At the r2SCAN+rVV10 level, HBr adsorbed on InP(100)-(2×2), ending in P dimers with one H each (coverage 0.72 per nm², intact) (remark: at best metastable, as a reacted form is lower in r2SCAN+rVV10) shows a deformation energy of the surface of 0.05 eV, a deformation energy of the adsorbate of 0.15 eV, an interaction energy of the deformed adsorbate and surface of -0.68 eV, a nonlocal dispersion term of the adsorption energy of -0.16 eV, a zero-point energy change on adsorption of 0.01 eV and a highest harmonic wavenumber of the adsorbate of 1398 cm-1.